KCoO2 in I-42d was studied in r2SCAN+U, where its net magnetization equals 0.00 μB/atom. Sr3Ni4Ga4 in I-43m was studied in r2SCAN, where its ΔEf equals -0.42 eV per atom. ordered K0.5Na0.5AlH4 in R-3m was studied in r2SCAN, where its energy separation ΔE to the next valence band equals 0.28 eV. Within r2SCAN+rVV10, Tl3VSe4 in I-43m is found to have an average QTAIM charge of Tl of 0.56 e, an average QTAIM charge of V of 1.42 e and an average QTAIM charge of Se of -0.78 e. Within r2SCAN+rVV10, K2Ce2VS6 in C2/m is found to have a spontaneous magnetization of 0.12 T. Within r2SCAN + SOC, Pb2PdO6 in Pnnm is found to have a valence-band spin splitting of 0.00 meV, a coefficient α of the SOC-induced valence-band spin splitting of 0.00 eV Å, an energy separation of the spin-split conduction bands of 0.00 meV and a conduction-band spin-splitting constant α of 0.00 eV Å. Within r2SCAN, Mg5Pt2Ga5 in C2/m is found to have a N(EF) of 0.27 per eV per atom. Ni4Cu in I4/m was studied in r2SCAN, where its ΔEf equals 0.04 eV per atom. MgAu6Zn5 in Cmmm was studied in r2SCAN, where its ωp equals 8.21 eV, its Fermi-surface rms average of vF equals 13.4 ×10⁵ m/s, its interconnect figure of merit ρλ equals 10.1 ×10⁻¹⁶ Ω m², its minimum plasma frequency equals 7.95 eV, its largest principal plasma frequency equals 8.60 eV and its figure of merit ρλ along the optimal transport axis equals 9.32 ×10⁻¹⁶ Ω m². CrMnAlB2 in Amm2 was studied in r2SCAN, where its mean atomic volume equals 9.4 A^3/atom. Within HSE06, RbGa3S5 in P2_1/c is found to have a calculated direct band gap of 3.78 eV and a calculated band gap including spin-orbit coupling of 3.78 eV. Within r2SCAN, Sr2AlZrS5 in Cmc2_1 is found to have a zz component of the Al electric-field-gradient tensor in its principal axis system of -1.84 ×10²¹ V/m², a ηQ(Al) of 0.78, a magnitude of e²qQ/h at the Al site of 6.51 MHz, a highest zero-field quadrupole resonance frequency of the Al nuclei of 1.79 MHz, a zz component of the Zr electric-field-gradient tensor in its principal axis system of -2.99 ×10²¹ V/m² and a ηQ(Zr) of 0.25.